PBEsol run on ScInAl2O6 (R3) (remark: without LO-TO splitting) finished: ω_max(Γ) = 684 cm^-1
EAM (force field) run on tetrataenite (NiFe) (remark: without LO-TO splitting) finished: ω_max(Γ) = 297 cm^-1